Q: What does r2SCAN give for TiRhZn (P-3m1)?
A: The largest atomic moment is 0.49 μB, the magnetisation is 0.00 T, the size of the spin polarisation at Fermi level is 0.00 % and the lead of parallel spins over the best other order is -315 meV per magnetic atom.

Task: estimate the r2SCAN result for the magnesium hafnium nitride MgHf3N4 (R-3m, rhombohedral).
Answer: formation energy -1.77 eV/atom

Task: estimate the r²SCAN+rVV10 result for SrAlSiH (P3m1, trigonal).
Answer: bulk modulus 57 GPa

Task: estimate the r2SCAN result for the (110) surface of In7Ga24ZrN32 (P-43m).
Answer: surface energy 1.70 J/m2

Q: What does HSE06 with spin-orbit coupling give for the Ba-In-Bi compound BaInBi (Pnma, orthorhombic)?
A: The narrowing of HSE06's band gap by spin-orbit coupling is 0.00 eV.

Task: estimate the r2SCAN result for the (010) surface of dysprosium iron silicide Dy3Fe2Si3 (Cmcm, orthorhombic).
Answer: adsorption energy of F by r2SCAN -2.671 eV

Q: What does r²SCANh give for Ca7Pd8SnTe8O48 (P-3, trigonal)?
A: The formation energy is -1.42 eV/atom.

Q: What does r²SCAN+rVV10 give for Ca8In3 (P-1)?
A: The density is 3.05 g/cm³, the energy above competing phases is -12 meV/atom, the cohesive energy is 2.75 eV/atom and the states at Fermi level is 0.32 per eV per atom.

Task: estimate the vdW-DF-cx result for 1T-tin disulfide.
Answer: magnetic moment 0.00 μB/atom

Q: What does r2SCAN give for the (11-23) surface of Y-Mg-Cu compound YMgCu10 (R3m, rhombohedral)?
A: The surface energy is 1.53 J/m2.

Task: estimate the G0W0 with the Bethe-Salpeter equation (from r²SCAN) result for BaGa(BO3)F2 (P63/m).
Answer: energy of the lowest direct exciton by G0W0 and the Bethe-Salpeter equation 8.17 eV and computed binding energy of the exciton that the optical gap counts 0.94 eV

Q: What does r2SCAN give for the (210) surface of W-Ir compound WIr2 (Pnma, orthorhombic)?
A: The surface energy is 3.37 J/m2.

Q: What does r2SCAN give for the Sr-Pd-In compound Sr3Pd4In4 (I-43m, cubic)?
A: The formation energy is -0.66 eV/atom.

Task: estimate the r2SCAN result for the Sr-Mg-Rh compound SrMg2Rh (Cmcm, orthorhombic).
Answer: volume 24.5 Å³/atom

Task: estimate the r2SCAN result for ScMg3 (Fm-3m).
Answer: volume 22.4 Å³/atom

Task: estimate the r2SCAN result for the samarium nickel phosphide SmNi2P2 (I4/mmm, tetragonal).
Answer: formation energy -1.09 eV/atom

Task: estimate the RPBE result for the scandium titanium nitride ScTi9N9 (P-1, triclinic).
Answer: adsorption energy of O by RPBE -2.22 eV

Task: estimate the r²SCAN+rVV10 result for Ag2HgGeSeS3 (Pmn21, orthorhombic).
Answer: bulk modulus 55 GPa

Q: What does r²SCAN+rVV10 give for tetragonal Nb5Ge3?
A: The density is 8.49 g/cm³, the energy above competing phases is -40 meV/atom, the cohesive energy is 6.33 eV/atom and the states at Fermi level is 0.41 per eV per atom.
In the lab, Nb5Ge3 (I4/mcm) shows a density of 8.55 g/cm³ (W5Si3 type, X-ray density).

Q: What does r²SCAN+rVV10 give for fcc rubidium?
A: The density is 1.54 g/cm³, the cohesive energy is 0.83 eV/atom and the states at Fermi level is 0.832 per eV per atom.
In experiments on Rb (Im-3m), the cohesive energy is 19.5 kcal/mol (heat of atomisation). In experiments on Rb (body-centered cubic, Im-3m), the density is 1.532 g/cm³.

Task: estimate the r²SCAN+rVV10 result for the (10-2) surface of Rb2Pt(CN)4 (rubidium tetracyanoplatinate) (P21/c, monoclinic).
Answer: surface energy 0.22 J/m2

Q: What does r2SCAN give for the (001) surface of strontium titanium oxide Sr3Ti2O6 (I4/mmm, tetragonal) (remark: on (001), next to O and Sr)?
A: The barrier to splitting gaseous H2 in r2SCAN is 0.283 eV, the energy of H2's fragments side by side in r2SCAN is 0.24 eV and the transition-state energy for splitting H2 in r2SCAN is 0.28 eV.

Q: What does r²SCAN+rVV10 give for chalcopyrite BeSnAs2 (I-42d)?
A: The formation energy is -0.26 eV/atom.

Task: estimate the r2SCAN result for the (100) surface of magnesium aluminum telluride MgAl2Te4 (I-4, tetragonal).
Answer: surface energy 0.45 J/m2

Task: estimate the r2SCAN result for the Fe-Pd compound Fe7Pd6 (Pbam, orthorhombic).
Answer: formation energy -0.05 eV/atom

Task: estimate the r2SCAN result for sulvanite-type copper tantalum selenide (P-43m, cubic).
Answer: volume 22.7 Å³/atom

Task: estimate the r²SCAN+rVV10 result for Zr2SiAsSe2 (P-4m2, tetragonal).
Answer: magnetic moment 0.00 μB/atom

Task: estimate the HSE06 result for AsS (Pbcn).
Answer: computed least direct gap 1.21 eV

Task: estimate the r2SCAN result for CoSbS (cobalt antimony sulfide) (P213, cubic).
Answer: formation energy -0.35 eV/atom

Q: What does HSE06 give for the bismuth aluminum oxide Bi3Al5O12 (Ia-3d, cubic) (remark: with spin-orbit coupling)?
A: The energy above competing phases is 84 meV/atom.

Task: estimate the r²SCANh result for ordered Hg0.25Zn0.75O (Pmn21, orthorhombic).
Answer: magnetic moment 0.00 μB/atom

Q: What does r2SCAN give for the thorium zirconium nitride ThZr3N (Pmn21, orthorhombic)?
A: The volume is 21.5 Å³/atom.